crystal	symmetry	case	expt.	functional	remark	result
NaAl5Ti2O12	Pbam	-	density 3.6 g/cm³ (single crystal, X-ray density, Weissenberg X-ray diffraction)	r²SCAN	-	density 3.64 g/cm³; energy above competing phases -6 meV/atom; cohesive energy 6.36 eV/atom
Ba₃LaTl₄(1 0 4) surface	P4/mmm, tetragonal	-	-	r²SCAN	-	work function 2.86 eV
Zr₄Co₂In₅	P2/m, monoclinic	-	-	r²SCAN	-	net moment 0.00 μB/atom
Cu₂Zn₃(PO₄)₄	P1, triclinic	-	-	r²SCAN+U	the magnetic order is undecided	net moment 0.00 μB/atom
LiNiTiO4	Imma	-	-	r²SCAN+U	-	density 4.17 g/cm³; energy above competing phases 42 meV/atom
Ca₄MgZn(AsO₄)₄·4H₂O	P1̄, triclinic	-	-	r²SCAN	-	volume 10.4 Å³/atom
Mg₂ZnO₃	P3̄m1, trigonal	-	-	r²SCAN	-	energy of formation -2.51 eV/atom
Ga₄GeSb₂Se	I4̄, tetragonal	temperature: 300	-	r²SCAN+rVV10	-	lattice thermal conductivity in its best direction at 300 K by the Boltzmann equation in r2SCAN 11.08 W/(m K); mean lattice thermal conductivity with one isotope of each element at 300 K by the Boltzmann equation in r2SCAN 10.72 W/(m K); share of the heat-carrying phonons' scattering that is by four-phonon collisions at 300 K by the Boltzmann equation in r2SCAN 10.0 %; free path beyond which half of the heat is carried at 300 K by the Boltzmann equation in r2SCAN 115.1 nm; lattice thermal conductivity along a at 300 K by the Boltzmann equation in r2SCAN 11.08 W/(m K); lattice thermal conductivity along b at 300 K by the Boltzmann equation in r2SCAN 11.08 W/(m K)
Cs2SnSe3	C2/m	-	-	r²SCAN	-	lattice thermal conductivity in its best direction at 300 K by the Boltzmann equation in r2SCAN 0.34 W/(m K)
RbAgHfTe₃	P2₁/m, monoclinic	-	-	HSE	-	computed least direct gap 0.87 eV; computed band gap with spin-orbit coupling 0.69 eV; density 6.30 g/cm³; energy above competing phases -6 meV/atom
CrB-type NbB	-	-	resistivity 64.5 μΩ cm (rhombic)	phonons alone in r²SCAN, at 300 K	-	mean free path of electrons at 300 K in r2SCAN, with any correction for spin-orbit coupling 16.2 nm; phonon-limited resistivity at 300 K 9.69 μΩ cm
Zr4SiC3	P63/mmc	-	-	GGA-PBEsol	-	phonon-limited resistivity at 300 K along the best direction 23.78 μΩ cm; ratio of the highest to the lowest resistivity by direction 1.14; phonon-limited resistivity at 77 K by Ziman's formula 2.98 μΩ cm; rise of the phonon-limited resistivity with temperature at 300 K 0.418 % per K; Drude lifetime of the electrons at 300 K 11.9 fs; plasma energy in PBEsol 4.07 eV
TiTe4	P4/mcc	-	-	r²SCAN+rVV10	-	density 6.34 g/cm³; energy above competing phases 24 meV/atom; cohesive energy 3.46 eV/atom; states at Fermi level 0.29 per eV per atom
BaSnS₂	P2₁/c, monoclinic	-	-	G0W0 with the Wannier-Mott model (from r²SCAN)	with the binding by the Wannier-Mott model	energy of the lowest direct exciton by G0W0 and the Bethe-Salpeter equation 2.80 eV
TiW₃P₄	P6̄m2, hexagonal	spin-orbit: if heavy	-	Eliashberg theory (on r²SCAN's linear response, with PBEsol's spin-orbit correction)	-	superconducting temperature by isotropic Eliashberg theory 0.0 K; superconducting temperature by anisotropic Eliashberg theory in r2SCAN, with any correction for spin-orbit coupling 0.0 K; electron-phonon coupling λ 0.21; logarithmic mean energy of the phonons that couple in r2SCAN, with any correction for spin-orbit coupling 25.2 meV; Sommerfeld coefficient γ in r2SCAN, with any correction for spin-orbit coupling 7.23 mJ/(mol K²); product of λ and the phonons' mean square energy in r2SCAN, with any correction for spin-orbit coupling 231 meV²
Cu₂HgSnTeSe₃	Cm, monoclinic	-	-	r²SCAN+rVV10	-	shear modulus 20 GPa; Young's modulus 55 GPa
ScAlCO	P6₃mc, hexagonal	-	-	PBEsol, with HSE06's band energies	-	weighted hole mobility 130 cm²/(V s); hole mobility in the basal plane, where the crystal is tetragonal, trigonal or hexagonal 77 cm²/(V s)
TiMnFe4	F-43m	-	-	r²SCAN	-	largest atomic moment 3.64 μB; magnetisation 1.71 T; size of the spin polarisation at Fermi level 70 %; lead of parallel spins over the best other order 136 meV per magnetic atom
ZrSnO4	P2/c	temperature: 300	-	r²SCAN	-	lattice thermal conductivity in its best direction at 300 K by the Boltzmann equation in r2SCAN 14.52 W/(m K); mean lattice thermal conductivity with one isotope of each element at 300 K by the Boltzmann equation in r2SCAN 12.91 W/(m K); share of the heat-carrying phonons' scattering that is by four-phonon collisions at 300 K by the Boltzmann equation in r2SCAN 2.6 %; free path beyond which half of the heat is carried at 300 K by the Boltzmann equation in r2SCAN 49.9 nm; lattice thermal conductivity along a at 300 K by the Boltzmann equation in r2SCAN 13.95 W/(m K); lattice thermal conductivity along b at 300 K by the Boltzmann equation in r2SCAN 10.44 W/(m K)
LiNiNbO₄	P4₃22, tetragonal	-	-	Boltzmann equation in r²SCAN+U	-	share of the lattice thermal conductivity that is tunnelling between modes at 300 K by the Boltzmann equation in r2SCAN+U 11.70 %; mean width of the phonons, as a share of their frequency, at 300 K by the Boltzmann equation in r2SCAN+U 4.37 %
NaSiS2	P2/m	-	-	r²SCAN+rVV10	-	density 2.24 g/cm³; energy above competing phases 46 meV/atom; cohesive energy 4.03 eV/atom
Th₃WN₆	Cmc2₁, orthorhombic	-	-	DD-r²SCANH with spin-orbit coupling	-	excess of the least direct gap over the band gap by DD-r2SCANH 0.15 eV
sphalerite ZnTe	-	-	-	AMSET without the carriers' screening of phonons (r²SCAN's bands fitted to HSE06's, with spin-orbit coupling)	-	share of polar phonons in the pure crystal's scattering of holes at 900 K 93 %; ratio of the best axis's peak power factor with holes at 900 K by AMSET to the worst axis's at that doping 1.0; peak power factor with holes at 900 K by AMSET along the best axis 20.4 μW/(cm K²); conductivity with 10¹⁹ holes per cm³ at 900 K by AMSET 38 S/cm; mobility with 10¹⁹ holes per cm³ at 900 K by AMSET 23 cm²/(V s)
Ni3PtSi4	P21/m	(210) surface, no spin	-	r²SCAN	-	work function 5.19 eV
GdCo2In	Pmma	-	-	r²SCAN	-	largest atomic moment 7.15 μB; magnetisation 0.00 T; size of the spin polarisation at Fermi level 0.00 %; lead of parallel spins over the best other order -31 meV per magnetic atom
PbGa₂Te₄(0 1 1) surface	Cccm, orthorhombic	-	-	r²SCAN+rVV10	-	surface energy 0.28 J/m2
InGeTe3	P-31m	-	-	an optimally tuned hybrid (PBE-based, with a spin-orbit correction)	-	computed excess of the least direct gap over the band gap, by the optimally tuned hybrid 0.19 eV
NdMg₄Ga₂	Cmmm, orthorhombic	-	-	r²SCAN	4f moments left out	net moment 0.00 μB/atom
NaLi2Ag2	P4/mmm	-	-	r²SCAN	-	reflectance at 58.4 nm by TDDFT 0.70 %; reflectance at 30.4 nm by TDDFT 0.25 %; depth of absorption at 58.4 nm by TDDFT 30.7 nm; depth of absorption at 30.4 nm by TDDFT 24.9 nm
L12 ZrAl3	Pm-3m	-	ZrAl3 (I4/mmm): density 4.098 g/cm³ (X-ray density)	r²SCAN	-	density 4.19 g/cm³; energy above competing phases 24 meV/atom; cohesive energy 4.62 eV/atom; states at Fermi level 0.42 per eV per atom
Na₂HgPb(0 1 1) surface	Cmcm, orthorhombic	-	-	r²SCAN+rVV10	-	work function 3.18 eV
GaVO₄	Cmcm, orthorhombic	-	-	HSE	-	lattice thermal conductivity in its best direction at 300 K by the Boltzmann equation in HSE06 13.83 W/(m K)